First-principles data

* HCOOH(ads) → CHOH(ads) + O(ads) on Ru(10-15) at a C2H5 precoverage of 5.9 nm⁻², in-plane cell area 1.35 nm²: harmonic transition-state theory on optB88-vdW//rev-vdW-DF2 (remark: the same calculation in rev-vdW-DF2 missed its lab check on clean surfaces' barriers; the layer has a lower arrangement that the search missed; the layer rearranges into a higher form than its reference, and a lower one may exist; the search may have missed a lower arrangement of the layer) log10 of the reactive uptake coefficient at 300 °C, excluding site blocking by the layer -9.5
* SiH2Cl2* dissociation into SiHCl2* and H* on Si-terminated Mo3Si(110) with 8.9 preadsorbed Cl atoms per nm², in-plane cell area 1.35 nm²: harmonic transition-state theory on optB88-vdW//rev-vdW-DF2 (remark: the same calculation in rev-vdW-DF2 missed its lab check on clean surfaces' barriers; the barrier may be too low, as DFT didn't follow the whole path) log10 of the reactive uptake coefficient at 300 °C, excluding site blocking by the layer -19.9